- TaNb5N6 (space group P-62m), -0.8% biaxial strain in the (0001) plane: LDA mean atomic volume 10 Å^3/atom
- Pd$_2$CoNi (space group P3m1), at the lattice parameters of Fe$_2$CoNi: AM05 magnetic moment 0.7 Bohr magnetons per atom